* Ca2GdYLi4Pb4 in C2/m: HSE12s (remark: doubtful: it includes the strain energy of another functional's geometry) energy relative to the composition-weighted average of CaYLi2Pb2 and CaGdLi2Pb2 in their P-3m1 forms -0.048 meV atom⁻¹